Simulation summary

When an O atom (bonded to 3 In and 1 Zn at 1.92 to 2.20 Å) in non-crystalline In–Ga–Zn oxide with [In]:[Ga]:[Zn] = 10:1:1 (melt-quench model no. 4, without defects) is calculated with LAK on r²SCAN geometries (remark: such values missed their lab check; a learned potential made the glass), the ¹⁷O C_Q is -2.16 MHz. When an O atom (bonded to 1 Ga and 3 Zn; 3.66 Å from the defect) at interstitial H (charge -1; as H on metal; nearest metals Zn at 1.6 Å, Zn at 1.7 Å, Ga at 3.0 Å, In at 3.1 Å and Zn at 3.1 Å) in underdense amorphous InGaZnO$_4$ of density 5.24 g/cm³ is calculated with r2SCAN meta-GGA (remark: such values missed their lab check; a learned potential made the glass; usually not the lowest form at this charge; includes a lasting rearrangement of the glass), the ¹⁷O C_Q is -1.86 MHz and the EFG tensor asymmetry is 0.27. We ran r2SCAN meta-GGA on an O atom (bonded to 1 In and 2 Ga at 1.86 to 2.15 Å) in non-crystalline In–Ga–Zn oxide with [In]:[Ga]:[Zn] = 1:2:1 (melt-quench model no. 4, without defects) (remark: such values missed their lab check; a learned potential made the glass) and found that its ¹⁷O C_Q is 4.89 MHz and its EFG tensor asymmetry is 0.38. We ran HSE06 on r²SCAN geometries on an O atom (bonded to 4 Zn; 3.09 Å from the defect) at an O vacancy holding one H (charge +1; as H on metal; the missing O was bonded to 2 In and 1 Zn; nearest metals Zn at 1.8 Å, In at 2.1 Å, Zn at 2.7 Å, In at 2.7 Å and Zn at 2.9 Å) in amorphous In-Zn mixed oxide with a molar In-to-Zn ratio of 1:3 (remark: such values missed their lab check; a learned potential made the glass; includes a lasting rearrangement of the glass) and found that its ¹⁷O C_Q is 1.28 MHz. We ran r2SCAN meta-GGA on an O atom (bonded to 2 Ga and 1 Zn; 2.34 Å from the defect) at an O vacancy (charge +2; the missing O was bonded to 3 Ga; nearest metals Ga at 2.3 Å, Ga at 2.6 Å, Ga at 2.8 Å, Ga at 2.8 Å and Zn at 2.9 Å) in non-crystalline In–Ga–Zn oxide with [In]:[Ga]:[Zn] = 1:3:2 (remark: such values missed their lab check; a learned potential made the glass) and found that its ¹⁷O C_Q is 5.76 MHz and its EFG tensor asymmetry is 0.48. When an O atom (bonded to 4 Zn; 3.06 Å from the defect) at an O vacancy (charge 0; the missing O was bonded to 1 Ga and 2 Zn; nearest metals Zn at 1.5 Å, Ga at 1.6 Å, Zn at 1.8 Å, Zn at 3.4 Å and In at 3.6 Å) in non-crystalline In–Ga–Zn oxide with [In]:[Ga]:[Zn] = 1:1:4 is calculated with HSE06 on r²SCAN geometries (remark: such values missed their lab check; a learned potential made the glass), the ¹⁷O C_Q is -1.67 MHz.